{"compound": "ScNb2Zn6", "space_group": "P6/mmm", "method": "DFT-r2SCAN", "volume [A^3/atom]": 16}
{"compound": "hexagonal Nb4Se3S", "space_group": "#187", "system": "at 5 GPa", "method": "HSE12s+SOC", "volume [A^3/atom]": 16}